Calculated properties

| formula | space group | functional | result |
|---|---|---|---|
| Mg2CoIn8 | P4/mmm | r²SCAN | mean Bader basin volume (Mg) 8.2 Å³; mean Bader basin volume (Co) 15.8 Å³; mean Bader basin volume (In) 27.2 Å³ |
| pseudobrookite CoTi₂O₅ | - | r2SCAN+U | mean Bader basin volume (Co) 9.9 Å³; mean Bader basin volume (Ti) 7.0 Å³; mean Bader basin volume (O) 13.6 Å³ |
| Sc₄IrZn₃ | P4/mmm, no. 123 | r²SCAN | mean Bader basin volume (Sc) 11.5 Å³; mean Bader basin volume (Ir) 26.6 Å³; mean Bader basin volume (Zn) 23.6 Å³ |
| SbSe | Imm2, no. 44 | r2SCAN+rVV10 | mean Bader basin volume (Sb) 27.6 Å³; mean Bader basin volume (Se) 31.2 Å³ |
| ScTi3N4 | Cmmm | r²SCAN | mean Bader basin volume (Sc) 8.2 Å³; mean Bader basin volume (Ti) 7.9 Å³; mean Bader basin volume (N) 11.8 Å³ |
| CaAu2Zn2Ga2 | R-3m | r²SCAN | mean Bader basin volume (Ca) 14.1 Å³; mean Bader basin volume (Au) 26.6 Å³; mean Bader basin volume (Zn) 14.8 Å³; mean Bader basin volume (Ga) 18.8 Å³ |
| La₄Bi₂PN₂ | C2/m, no. 12 | r2SCAN+rVV10 | mean Bader basin volume (La) 24.7 Å³; mean Bader basin volume (Bi) 51.3 Å³; mean Bader basin volume (P) 33.1 Å³; mean Bader basin volume (N) 16.8 Å³ |
| Pb₂NbO₂(SeO₃)₂Br | P2₁, no. 4 | r²SCAN | mean Bader basin volume (Pb) 23.1 Å³; mean Bader basin volume (Nb) 9.4 Å³; mean Bader basin volume (Se) 15.1 Å³; mean Bader basin volume (Br) 34.4 Å³; mean Bader basin volume (O) 14.8 Å³ |
| TiV₅W₆ | Immm, no. 71 | r²SCAN | mean Bader basin volume (Ti) 9.4 Å³; mean Bader basin volume (V) 10.3 Å³; mean Bader basin volume (W) 19.2 Å³ |
| Ag₃SbF₁₂ | P1̄, no. 2 | r²SCAN | mean Bader basin volume (Ag) 14.7 Å³; mean Bader basin volume (Sb) 8.2 Å³; mean Bader basin volume (F) 15.2 Å³ |
| LaMgGa₂ | Pnma, no. 62 | r²SCAN | mean Bader basin volume (La) 25.3 Å³; mean Bader basin volume (Mg) 8.1 Å³; mean Bader basin volume (Ga) 30.5 Å³ |
| Y₂Ir₅P₂ | P4/mmm, no. 123 | r²SCAN | mean Bader basin volume (Y) 12.7 Å³; mean Bader basin volume (Ir) 18.6 Å³; mean Bader basin volume (P) 13.4 Å³ |
| HfAuZn | P6₃/mmc, no. 194 | r²SCAN | mean Bader basin volume (Hf) 14.5 Å³; mean Bader basin volume (Au) 23.5 Å³; mean Bader basin volume (Zn) 13.8 Å³ |
| Ba6AuP | P-31c | r²SCAN | mean Bader basin volume (Ba) 51.9 Å³; mean Bader basin volume (Au) 68.3 Å³; mean Bader basin volume (P) 46.2 Å³ |
| K4SrU3O12 | Im-3m | r²SCAN | mean Bader basin volume (K) 19.3 Å³; mean Bader basin volume (Sr) 16.2 Å³; mean Bader basin volume (U) 14.3 Å³; mean Bader basin volume (O) 16.1 Å³ |
| Cs₂RbTiBr₆ | Pmmn, no. 59 | r2SCAN+U+rVV10 | mean Bader basin volume (Cs) 41.7 Å³; mean Bader basin volume (Rb) 27.0 Å³; mean Bader basin volume (Ti) 10.3 Å³; mean Bader basin volume (Br) 41.3 Å³ |
| LaYGa₂Al₂ | P3̄m1, no. 164 | r²SCAN | mean Bader basin volume (La) 24.6 Å³; mean Bader basin volume (Y) 17.4 Å³; mean Bader basin volume (Ga) 31.8 Å³; mean Bader basin volume (Al) 16.4 Å³ |
| Au₈Sn₂Si | C2/m, no. 12 | r²SCAN | mean Bader basin volume (Au) 20.6 Å³; mean Bader basin volume (Sn) 19.2 Å³; mean Bader basin volume (Si) 10.3 Å³ |
| Hf₅Ge₂Sb₂ | Cmce, no. 64 | r²SCAN | mean Bader basin volume (Hf) 15.9 Å³; mean Bader basin volume (Ge) 22.4 Å³; mean Bader basin volume (Sb) 30.7 Å³ |
| BaSrCl₂F₂ | P4mm, no. 99 | r²SCAN | mean Bader basin volume (Ba) 23.4 Å³; mean Bader basin volume (Sr) 17.6 Å³; mean Bader basin volume (Cl) 30.3 Å³; mean Bader basin volume (F) 14.0 Å³ |
| rhombohedral PdAl | - | r²SCAN | mean Bader basin volume (Pd) 22.0 Å³; mean Bader basin volume (Al) 6.6 Å³ |
| Y5Mo2O12 | Pmn21 | r2SCAN+U | mean Bader basin volume (Y) 12.6 Å³; mean Bader basin volume (Mo) 9.5 Å³; mean Bader basin volume (O) 14.1 Å³ |
| ordered PdGe₀.₅Si₀.₅ | Pmn2₁, no. 31 | r²SCAN | mean Bader basin volume (Pd) 16.9 Å³; mean Bader basin volume (Ge) 15.1 Å³; mean Bader basin volume (Si) 12.9 Å³ |
| La₂RhCu₃Sn₄ | P4̄m2, no. 115 | r²SCAN | mean Bader basin volume (La) 23.3 Å³; mean Bader basin volume (Rh) 22.1 Å³; mean Bader basin volume (Cu) 17.0 Å³; mean Bader basin volume (Sn) 24.2 Å³ |